Simulation summary

## 3C-SiC (F-43m), B on Si's site next to a vacancy of Si, 3C polytype, charge -1, spin 1, about Cs symmetry
r2SCAN on HSE06 geometries results
remark: such values missed their lab check; the ground state is unsure; may be spin-contaminated; not corrected for spin contamination; values under 150 MHz may be the supercell's
spin-spin contribution to the zero-field splitting D: 4744 MHz
magnitude of the transverse zero-field splitting from dipolar spin-spin coupling alone: 41 MHz

## wurtzite GaN (P63mc), nitrogen–scandium complex (N_i–Sc_Ga), charge +1, spin 1, about Cs symmetry
PBEsol on HSE06 geometries results
remark: such values missed their lab check; not corrected for spin contamination; values under 150 MHz may be the supercell's
spin-spin contribution to the zero-field splitting D: 14809 MHz
magnitude of the transverse zero-field splitting from dipolar spin-spin coupling alone: 53 MHz